formula & symmetry & case & theory & remark & result \\
\hline
SrSiP2 & I-42d & - & PET-OMat-S (machine-learned potential) & - & V/N 23 Å³/atom \\
NiPtAg2O4 & P2/m & +3% uniaxial strain along [010] & r²SCAN & - & V/N 13 Å³/atom \\
Sr2Sc2Si2PN5 & P1 & - & r²SCAN+SOC & - & electron band mass 1.93 m_e \\
RbHS & Cmcm & +1% biaxial strain in the (001) plane & r²SCAN & - & lowest ω_opt(Γ) (< 0 if imaginary) 47.69 cm-1; ε∞ (isotropic average) 2.676; long-wavelength refractive index n∞ averaged over polarisation directions 1.636 \\
cinnabar-type CdTe & P3121 & +0.5% uniaxial strain along [1-100] & r²SCAN & - & mean lateral strain ε_lat -0.148 % \\
CaYC4 & Cmmm & +3% uniaxial strain along [001] & r²SCAN & - & cell parameter a 5.253 angstrom; lattice constant b 6.252 angstrom; c lattice constant 5.439 angstrom; ρ 3.292 g/cm3; average nearest-neighbour interatomic distance 1.678 angstrom; minimum first-shell distance around Y 2.485 angstrom \\
Li2HgSiSe4 & I-42m & - & PBEsol & - & static dielectric constant ε0 12 \\
ordered Ge2.5Si1.5C & R3m & - & PET-MAD-S 1.6 (machine-learned potential) & - & lowest ω_opt(Γ) (< 0 if imaginary) 52.41 cm-1 \\
W2RuNi & Pmm2 & - & HSE06 & without LO-TO splitting & highest Γ-point phonon frequency 240 cm-1 \\
BaRh2Sb2 & I4/mmm & - & PET-OMat-S (machine-learned potential) & - & V/N 25 Å³/atom \\
ZrSnS3Se & P3m1 & - & DD-r²SCANH & - & calculated smallest direct gap 2.181 eV \\
Pt2B & P63/mmc & +2.25% biaxial strain in the (0001) plane & HISS+SOC & - & V/N 13 Å³/atom \\
Ac4SeS3Te2 & Cm & - & MACE-MPA-0+D3(BJ) (machine-learned potential) & - & V/N 32 Å³/atom \\
ordered Mg0.5Cd0.5O & R3m & - & HSE06 & - & calculated smallest direct gap 2.001 eV \\
Ti2HgCl4 & C2/m & at 2 GPa & rVV10 & - & V/N 23 Å³/atom \\
MnP-type PtGe & - & +3% biaxial strain in the (001) plane & r²SCAN & without LO-TO splitting & highest Γ-point phonon frequency 242 cm-1 \\
Sr2ZrSnO6 & Pm & - & PBEsol & - & bulk modulus B 70 GPa \\
HgCdSn2Se4 & C2/m & - & PBEsol & doubtful: this method may have relaxed the cell to another structure than the given one & lowest ω_opt(Γ) (< 0 if imaginary) 44.37 cm-1 \\
TiRu5Si4 & P4/mmm & - & r²SCAN+D3(BJ)-ATM & - & V/N 13 Å³/atom \\
Mg2CoZn2Ag & C2/m & - & r²SCAN+rVV10 & - & V/N 15 Å³/atom \\
CoSnGe & F-43m & - & r²SCAN & - & mean density of states in a window of roughly ±0.4 eV centred on EF 0.592 states/eV per atom; maximum zone-centre vibrational frequency of the computational cell 217.5 cm-1; excess enthalpy over a mechanical mixture of Fm-3m CoSn2 and Fm-3m CoGe2 51.11 meV/atom \\
Ag2HgSnS3Se & Cm & -1% uniaxial strain along [010] & PBE0-1/3 & - & calculated smallest direct gap 2.006 eV \\
ordered Mg0.25Cd0.25Zn0.5 & Cmmm & - & r²SCAN+D4 & - & V/N 18 Å³/atom \\
Sc3Se2S & Immm & +2% uniaxial strain along [001], other dimensions held & MS0 & - & mean density of states in a window of roughly ±0.2 eV centred on EF 0.515 states/eV per atom; strain energy per atom 2.584 meV/atom; uniaxial stress σ (positive in tension) 2.750 GPa \\
BaSrAg4Ge2Si2 & Amm2 & - & PBEsol & without LO-TO splitting & highest Γ-point phonon frequency 315 cm-1 \\
FrBe2BO3F2 & R32 & +1% biaxial strain in the (0001) plane & r²SCAN & - & V/N 14 Å³/atom \\
Ti6PtGa & Pm-3 & - & MS-B86bl & - & mean density of states in a window of roughly ±0.2 eV centred on EF 1.213 states/eV per atom \\
Hf2SiN & P63/mmc & - & PBEsol & - & V/N 14 Å³/atom \\
Sc5Co4Ni & P4/mmm & +2.4% uniaxial strain along [100] & PBEsol & - & lowest ω_opt(Γ) (< 0 if imaginary) 63.87 cm-1 \\
RbAgBr2 & R-3m & - & AFQMC & - & E_coh 2.805 eV atom⁻¹ \\
ZnSnPAs & R3m & - & r²SCAN & doubtful: the gap is so narrow that the bands may be inverted & directionally averaged hole effective mass (harmonic mean) 0.118 m_e \\
HfTi3S3Se5 & Pm & - & vdW-DF3-opt1 & - & formation energy per atom -1.3 eV atom⁻¹ \\